DFT results

| Crystal | Symmetry | Case | Method | Remark | Result |
|---|---|---|---|---|---|
| In3Ga5Se4S4 | Pm | sheet, 1 layer | PBEsol+D3 | doubtful: it includes the strain energy of another functional's geometry | energy of formation -0.55 eV per atom |
| Zr2Ti4NbN7 | R-3m | Sn substituting for Ti (site 2 of 2), 25% Sn | HSE06 | - | density of states within about 0.4 eV of the Fermi level 0.206 states/eV per atom |
| CdZn$_{4}$S$_{3}$Te$_{2}$ | Imm2 | - | EV93 | - | hole mass (harmonic mean over directions) 0.579 m_e |
| Sr$_{2}$SbBr | R$\bar{3}$m | Te$_{Sb}$, sublattice concentration 1/7 | LDA | doubtful: it includes the strain energy of another functional's geometry | substitution energy -1.09 eV |
| Sr$_{3}$Co$_{2}$O$_{4}$Cl$_{2}$ | - | (101) slab, thickness: approx. 8 Å | GGA-PBEsol | - | work function 4.00 eV |
| Sn$_{2}$Si$_{5}$C | Cm | - | r2SCAN+SOC | - | density of states within about 0.2 eV of the Fermi level 0.029 states/eV per atom |
| CaLa$_{2}$Ni$_{4}$Ga$_{2}$ | C2/m | - | BEEF-vdW | - | density of states within about 0.2 eV of the Fermi level 0.659 states/eV per atom |
| Y4InSnC2 | P-6m2 | Ge substituting for In, 1 in 4 | r²SCAN | - | density of states within about 0.4 eV of the Fermi level 0.359 states/eV per atom |